DFT results

CsPb2F5 (I4/mmm); SevenNet-l3i5 (machine-learned potential) (remark: without LO-TO splitting); top zone-centre optical mode 299 cm⁻¹
Pt₃Cu₂ (P-3m1, #164); PBEsol (remark: without LO-TO splitting); top zone-centre optical mode 248 cm⁻¹
Ag₂CrGaF₈ (Cmmm, #65); PBEsol (remark: without LO-TO splitting); top zone-centre optical mode 549 cm⁻¹
Zr3C2N (P-3m1); PBEsol (remark: without LO-TO splitting); top zone-centre optical mode 628 cm⁻¹
NbZnGa (P4/nmm, #129); PBEsol (remark: without LO-TO splitting); top zone-centre optical mode 257 cm⁻¹
Ag₂SnSeTe₂ (Cmc2₁, #36); PBEsol (remark: without LO-TO splitting); top zone-centre optical mode 193 cm⁻¹
Mg2GeSi2O8 (C2/m); MACE-MPA-0 (machine-learned potential) (remark: without LO-TO splitting); top zone-centre optical mode 998 cm⁻¹
Sr₂Ag₂Ga (C2/c, #15); PBEsol (remark: without LO-TO splitting); top zone-centre optical mode 149 cm⁻¹
PdAgZn2 (P4/mmm); PBEsol (remark: without LO-TO splitting); top zone-centre optical mode 196 cm⁻¹
AuZn₅ (P2₁/m, #11); PBEsol (remark: without LO-TO splitting); top zone-centre optical mode 203 cm⁻¹
PdSe₆I₂ (P-1, #2); PET-OMat-S+D3(BJ) (machine-learned potential) (remark: doubtful: it relaxed to a cell whose proportions differ from the given one's by over 8%; without LO-TO splitting); top zone-centre optical mode 261 cm⁻¹
NiCu₅Al₆ (Cmmm, #65); PBEsol (remark: without LO-TO splitting); top zone-centre optical mode 360 cm⁻¹